{"formula": "La₂Pd₃Ge", "sg": "R3̄m, #166", "xc": "vdW-DF-cx", "D(E) averaged from about 0.2 eV below to about 0.2 eV above E_F [states/eV per atom]": 0.694}
{"formula": "BaLa₂Pt₃Sn₃", "sg": "R32, #155", "xc": "r2SCAN", "remark": "doubtful: the cell and its end members may not have kept one structure", "mixing enthalpy with respect to P6̄m2 BaPtSn and P6̄m2 LaPtSn [meV per atom]": 36.16}